Calculated properties

According to DFT (r2SCAN), In substituting for Ga (site 2 of 2) in Ga3Al4BN8 (space group Cm) (1 in 12) (remark: doubtful: the cell isn't fully relaxed) has a substitution energy E<sub>sub</sub> of 1.99 eV.

According to r2SCAN+rVV10, 1T-NbSe2 (space group P-3m1) has an electronic density of states near the Fermi level (within about 0.4 eV) of 0.541 states/eV per atom.

According to DFT (r2SCAN), N_O (site 2 of 3) in RbSO2H (space group C2/m, #12) (1 of 16 replaced) has a substitution energy E<sub>sub</sub> of 4.90 eV.

At the DFT (PBEsol) level, KMnVF<sub>6</sub> (space group No. 149) shows a magnetic moment per atom of 0.78 Bohr magnetons per atom.

According to DFT (r2SCAN), neutral Pt on the Ru site (next to 6 Pt and 6 Ru) in Ru<sub>5</sub>Pt<sub>3</sub> (space group No. 35) (32-site supercell, μ_Ru at the Ru-rich limit) has a defect formation enthalpy ΔH<sub>f</sub> of 0.15 eV.

According to SevenNet-l3i5 (machine-learned potential), FeSn<sub>2</sub> (iron distannide) (space group No. 140) (remark: not the ground state) has a formation energy from the elements of 0.02 eV atom⁻¹.

According to DFT (PBEsol), Pt at the Cu position (next to 4 Al, 1 Cu and 3 Ni) in Ni<sub>3</sub>Cu<sub>3</sub>Al<sub>2</sub> (space group No. 160) (1/12 substitution) has an electronic density of states near the Fermi level (within about 0.4 eV) of 0.545 states/eV per atom.

According to DFT (PBEsol), TiGeSe<sub>6</sub> (space group No. 2) has a calculated max. energy gap near E<sub>F</sub> of 0.362 eV and a calculated occupied-unoccupied gap of 0.362 eV.

According to r2SCAN+SOC, a neutral Sr-on-Ca antisite in SrCa2Zn2Si2 (space group R-3m) (28-atom cell, from the pure elements) (remark: doubtful: it includes the strain energy of another functional's geometry) has a defect formation enthalpy ΔH<sub>f</sub> of 0.01 eV.

At the DFT (r2SCAN) level, a HgZn<sub>2</sub>Te<sub>3</sub>(010) slab (space group No. 9) (6.6 Å thick layer) shows an EA of 3.67 eV.

According to DFT (PBEsol), a MnNi<sub>5</sub>(010) slab (space group No. 65) (20.9 Å thick layer) has an electronic density of states near the Fermi level (within about 0.2 eV) of 1.352 states/eV per atom, a spin polarisation in the vicinity of the Fermi level of -14.60 % and a maximum local spin moment of 3.044 Bohr magnetons.

According to hybrid DFT (HSE06), Cs4K3RbHg4Te4 (space group P222) has a mixing energy relative to CsRbHgTe and CsKHgTe in the P4222 structure of 3.783 meV atom⁻¹.

According to SG4, a Rh<sub>2</sub>B(010) slab (space group No. 62) (3.8 Å thick layer) (remark: doubtful: it includes the strain energy of another functional's geometry) has a specific surface energy of 2.20 J m⁻².

At the DFT (LDA) level, an YNiZnSi<sub>2</sub>(100) slab (space group No. 119) (5.9 Å thick layer) shows an electronic density of states near the Fermi level (within about 0.2 eV) of 0.621 states/eV per atom.

At the DFT (r2SCAN) level, a neutral Pt vacancy in LaPtInGa2 (space group P4/nmm) (30-atom cell, from the pure elements) shows a defect formation enthalpy ΔH<sub>f</sub> of 1.99 eV.

At the DFT (LDA) level, a (001) film of Ni<sub>2</sub>Al<sub>5</sub> (ca. 10 Å thick) shows a work function Φ of 4.62 eV.

At the MVS level, Ca2BiS (space group R-3m) shows an electronic density of states near the Fermi level (within about 0.4 eV) of 0.275 states/eV per atom.

At the r2SCAN+rVV10 level, a MnAuAg(110) slab (space group No. 107) (7.1 Å thick layer) shows an electronic density of states near the Fermi level (within about 0.2 eV) of 0.469 states/eV per atom, a spin polarisation in the vicinity of the Fermi level of -20.52 % and a maximum local spin moment of 4.453 Bohr magnetons.

At the hybrid DFT (HSE06) level, H at the O position (site 3 of 4) in La<sub>3</sub>AlO<sub>6</sub> (space group No. 36) (1/24 substitution) shows a calculated max. energy gap near E<sub>F</sub> of 4.274 eV, a calculated occupied-unoccupied gap of 1.190 eV, a total spin magnetic moment of the cell of 1 Bohr magnetons and a maximum local spin moment of 0.048 Bohr magnetons.

At the DFT (r2SCAN) level, BeAg2SnTe4 (space group I-4) shows a hole eff. mass (directional harmonic avg.) of 0.250 m₀.

At the DFT (r2SCAN) level, a VIr<sub>3</sub>In<sub>2</sub>(110) slab (space group No. 123) (4.1 Å thick layer) shows an electronic density of states near the Fermi level (within about 0.2 eV) of 0.685 states/eV per atom.

At the HISS level, a TiRu<sub>5</sub>Al<sub>4</sub>(110) slab (space group No. 123) (8.5 Å thick layer) shows an electronic density of states near the Fermi level (within about 0.2 eV) of 0.405 states/eV per atom.

At the DFT (r2SCAN) level, a Cs<sub>3</sub>Rb<sub>2</sub>CuSb<sub>2</sub>(11-20) slab (space group No. 166) (12.5 Å thick layer) shows an ionization potential (IP) of 2.17 eV.

At the r2SCAN+rVV10 level, Ta at the Bi position in rhombohedral bismuth iron oxide (space group No. 161) (1/8 substitution) shows a total spin magnetic moment of the cell of 2 Bohr magnetons and a maximum local spin moment of 3.863 Bohr magnetons.